When the (114) surface of Sr2GeVO6 (I4/mmm) is calculated with r2SCAN, the surface energy per unit area is 1.05 J/m².
When Li at the Cd position (LiCd) in Cs2Cd3TeS3 (Pna2_1, #33) is calculated with r²SCAN+rVV10, against HSE06's band edges, the position of the defect's donor level below E_CBM is 1.87 eV, the acceptor charge transition level referenced to the VBM is 0.96 eV and the depth ΔE of the deepest defect level from the closer of Ec and Ev is 0.96 eV.